Computed values

## Pd6CuIn5 in C2/m, neutral antisite Cu on the In sublattice (site 3 of 3), 24-site supercell, all Δμ = 0 relative to the elemental phases
PBEsol results
remark: doubtful
defect formation enthalpy ΔHf: 0.61 eV

## W3VS5Se3 in Pm, neutral Se vacancy (site 1 of 3), 24-site supercell, all Δμ = 0 relative to the elemental phases
r2SCAN+rVV10 results
defect formation enthalpy ΔHf: 3.17 eV

## gallium niobate in I4_1md, neutral Ga vacancy, 36-site supercell, all Δμ = 0 relative to the elemental phases
r2SCAN results
defect formation enthalpy ΔHf: 9.34 eV

## ordered Zr0.25Ti0.75Fe in P4/mmm, neutral Fe vacancy, 32-site supercell, all Δμ = 0 relative to the elemental phases
vdW-DF-cx results
remark: doubtful: it includes the strain energy of another functional's geometry
defect formation enthalpy ΔHf: 1.65 eV

## Sc2ZrAl5 in I4/mmm, neutral Zr vacancy, 32-atom cell, from the pure elements
HSE06 results
remark: doubtful: it includes the strain energy of another functional's geometry
defect formation enthalpy ΔHf: 2.99 eV

## MgY2ZrO6 in P21/c, neutral O vacancy (site 2 of 3), 40-atom cell, from the pure elements
LDA results
remark: doubtful: it includes the strain energy of another functional's geometry
defect formation enthalpy ΔHf: 6.98 eV

## MoVS3Se in Pmm2, neutral vanadium vacancy (next to 2 S and 4 Se), 24-site supercell, all Δμ = 0 relative to the elemental phases
rVV10 results
defect formation enthalpy ΔHf: 4.32 eV

## GaAl5N5P in Cm, neutral Al vacancy (site 2 of 5), 36-site supercell, all Δμ = 0 relative to the elemental phases
HSE06 results
remark: doubtful: it includes the strain energy of another functional's geometry
defect formation enthalpy ΔHf: 2.85 eV

## Pt2AuCu9 in P4/mmm, neutral Cu vacancy (site 2 of 4), 48-site supercell, all Δμ = 0 relative to the elemental phases
r2SCAN+SOC results
remark: doubtful: it includes the strain energy of another functional's geometry
defect formation enthalpy ΔHf: 1.40 eV

## Ca3Au4Sn in R-3m, neutral Ca vacancy (14-fold site), 32-atom cell, from the pure elements
r2SCAN results
defect formation enthalpy ΔHf: 2.09 eV

## ordered Hg0.5Zn0.5S in R3m, neutral antisite Hg on the Zn sublattice, 28-site supercell, all Δμ = 0 relative to the elemental phases
TM results
remark: doubtful: it includes the strain energy of another functional's geometry
defect formation enthalpy ΔHf: 1.09 eV

## BaIrPdO6 in P312, neutral H interstitial, 27-site supercell, all Δμ = 0 relative to the elemental phases
MACE-MPA-0 (machine-learned potential) results
defect formation enthalpy ΔHf: -1.17 eV

## InAl2Sb3 in Pm, neutral In vacancy (site 2 of 2), 24-site supercell, all Δμ = 0 relative to the elemental phases
LDA results
remark: doubtful: it includes the strain energy of another functional's geometry
defect formation enthalpy ΔHf: 2.57 eV

## Sc4Pt2PdAg in R-3m, neutral antisite Sc on the Ag sublattice, 32-site supercell, all Δμ = 0 relative to the elemental phases
PBEsol results
defect formation enthalpy ΔHf: 1.27 eV

## Pb4SSeTe2 in R-3m, neutral Se vacancy, 32-site supercell, all Δμ = 0 relative to the elemental phases
MACE-MPA-0 (machine-learned potential) results
defect formation enthalpy ΔHf: 1.89 eV

## NbW3S5Te3 in P3m1, neutral Te vacancy (site 3 of 3), 36-site supercell, all Δμ = 0 relative to the elemental phases
MS1 results
remark: doubtful: it includes the strain energy of another functional's geometry
defect formation enthalpy ΔHf: 1.17 eV